Simulation summary

Within DFT-PBEsol, MgCd2Te3 (No. 156) is found to have a volume of 33.9 Å³/atom.
GeSi3 (No. 156) (-0.5% uniaxial deformation along [0001]) was studied in GFN1-xTB (tight binding), where its theoretical band gap equals 0.38 eV.